{"formula": "amorphous-phase Zn₂SiO₄", "case": "reaction Si-O + NH3 → Si-NH2 + H-O of one molecule with one Si-O bond, at one 1.65 Å bond picked for a low product, with the attacked Si bonded to 4 O, and the leaving O to 1 Si and 2 Zn at angles of 119° and 123° to the bond, in the product", "xc": "r²SCAN+rVV10", "remark": "a learned potential made the glass; other bonds change too", "distance between the attacked Si and the leaving O [Å]": 3.71, "d(Si–N) between the attacked atom and the N from the molecule [Å]": 1.75, "N–H distance (N from the molecule, H the transferred atom) [Å]": 3.28, "distance between the leaving O and the transferred H [Å]": 0.98}